| Compound | Symmetry | System | Method | Remark | Result |
|---|---|---|---|---|---|
| Rb2SnTe4 | P2_1/c, #14 | (010) slab | r2SCAN+rVV10 | - | γ_surf 0.17 J m-2 |
| magnesium sulfide (MgS) | P4_2/mnm, #136 | - | DFT-HSE06 | - | calculated Eg^dir 4.49 eV |
| Ba2TaO4 | I4/mmm, #139 | - | DFT-r2SCAN | - | crystal density 7.69 g/cm^3; energy relative to competing phases 36 meV/atom; cohesive energy (E_coh) 6.37 eV/atom; total DOS at the Fermi energy 0.29 per eV per atom |
| ScTiBe2Ge2 | P-3m1 | - | DFT-r2SCAN | - | incompressibility 115 GPa |
| GaAl3O6 | R3 | - | DFT-r2SCAN | - | G-modulus 146 GPa; Young's modulus 367 GPa |
| SrRh2B2 | I4/mmm | - | DFT-PBEsol | - | incompressibility 100 GPa |
| monoclinic calcium gallate | - | (100) slab | DFT-r2SCAN | - | γ_surf 0.90 J m-2 |
| LaSc2O4 | Cmcm, #63 | - | DFT-r2SCAN | - | net magnetization 0.00 μB per atom |
| Cu2PtSc3O6 | P-3m1, #164 | - | r2SCAN, for the best-conducting or the mean polarisation | - | photon energy at which the interband ε2 reaches 1 for the best-conducting or the mean polarization 0.44 eV |
| MoTc2Ga | P4_2/mmc, #131 | spin-orbit: if heavy | linear response in r2SCAN | - | electron-phonon coupling strength 0.53 |
| DyCu2Si2 | I4/mmm, #139 | - | DFT-r2SCAN | - | Allen-Dynes logarithmic average frequency ωln calculated with the r2SCAN functional 20.1 meV; λep⟨(ħω)²⟩ with the r²SCAN functional 169 meV² |
| Hf8O15 | Imm2, #44 | - | r2SCAN with independent particles and G0W0's gap, where absorption reaches 1 per μm | by direct transitions alone, 0.04 eV above the indirect gap | photon energy at which the absorption coefficient reaches 1 μm⁻¹ 2.80 eV |